First-principles data

We ran PBEsol on the (010) surface of Ag1 Cu3 Pt2 (Amm2, #38) (film 7.4 angstroms in thickness) and found that its specific surface energy is 1.76 J/m2.
We ran PBE on the (001) surface of rock-salt PbS (Fm-3m) (8.8 Å film) (remark: doubtful: it includes the strain energy of another functional's geometry) and found that its specific surface energy is 0.20 J/m2.
We ran PET-OMat-S (machine-learned potential) on the (10-10) surface of BaZnO2 (P3121) (11.9 Å film) and found that its specific surface energy is 0.76 J/m2.
We ran PBE on the (100) surface of ordered SrZr$_{0.5}$Ti$_{0.5}$O$_3$ (I4/m, #87) (film 5.7 angstroms in thickness) and found that its specific surface energy is 0.82 J/m2.